DFT results

BaCu2P4 (No. 139); PET-OMat-S (machine-learned potential); K_0 78 GPa
Mg4Bi6O13 (Amm2); MACE-MPA-0 (machine-learned potential); K_0 51 GPa
La2AgNiSb2 (P-6m2); PET-OMat-S (machine-learned potential); K_0 70 GPa
Ta5Pt (No. 65); PET-MAD-S 1.6 (machine-learned potential); K_0 168 GPa
BaSrSe2O6 (No. 148); GGA-PBEsol; K_0 49 GPa
CaYPd4Ga2 (No. 187); GGA-PBEsol; K_0 89 GPa
Al5PAs4 (No. 119); GGA-PBEsol; K_0 75 GPa
Zn3HgS3Te (No. 25); GGA-PBEsol; K_0 66 GPa
IrCuZn4 (No. 123); GGA-PBEsol; K_0 101 GPa
Cu2Si (No. 166); GGA-PBEsol; K_0 142 GPa
CuAsN2 (No. 122); GGA-PBEsol; K_0 168 GPa
SrAc2S2H4 (No. 139); GGA-PBEsol; K_0 62 GPa
Cd2SrS3 (No. 71); GGA-PBEsol; K_0 68 GPa
Na2Ga2OSe3 (No. 5); GGA-PBEsol; K_0 35 GPa
Cu2CdGeTe4 (I-42m); GGA-PBEsol; K_0 53 GPa
LaPtZn (P-6m2); GGA-PBEsol; K_0 92 GPa
MgAg2GeSSe3 (No. 8); GGA-PBEsol; K_0 56 GPa
TaWS2Te2 (P3m1); rVV10; K_0 46 GPa
Na2HgBr4 (No. 65); GGA-PBEsol; K_0 14 GPa
Ag2GeSe2Te (No. 44); GGA-PBEsol; K_0 54 GPa
Zn4Pb2Se4TeS (No. 8); PET-MAD-S 1.6 (machine-learned potential); K_0 31 GPa
Ti5Ru4Al (P4/mmm); MACE-MPA-0 (machine-learned potential); K_0 184 GPa
NbWMoSi6 (Fmm2); PET-MAD-S 1.6 (machine-learned potential); K_0 180 GPa
Co3RuPd4Si4 (No. 121); PET-OMat-S (machine-learned potential); K_0 177 GPa
BaAuO4 (P-1); GGA-PBEsol (remark: doubtful: it relaxed to a cell whose proportions differ from the given one's by over 8%); K_0 51 GPa
YTa2Rh3 (No. 123); HSEsol; K_0 162 GPa
YCuSnSe2S (No. 9); r²SCAN; K_0 38 GPa
SrPtMg2Si (No. 107); PET-OMAD-S (machine-learned potential); K_0 61 GPa
Sc6SiGeC2 (No. 225); GGA-PBEsol; K_0 114 GPa
Ta2V4C3N3 (P3m1); GGA-PBEsol; K_0 328 GPa
Ba3SrBr4I4 (No. 107); GGA-PBEsol; K_0 27 GPa
ScZrRu2 (No. 123); HSE; K_0 178 GPa